Calculated properties

[r2SCAN meta-GGA] Ba4Fe3PbO12 (Im-3m), Ca substituting for Ba, 1 in 8: lattice constant a = 8.017 Å, mean distance from the doped site to its 12 nearest neighbours = 2.767 Å, change in volume per atom = -1.401 %